Computed values

With SevenNet-l3i5 (machine-learned potential), we obtain for tetragonal Mg2SiGeSb4 in I-4 an incompressibility of 40 GPa.
Calculations on rhombohedral YScSe2 in R-3m with PET-MAD-S 1.6 (machine-learned potential) yield an incompressibility of 79 GPa.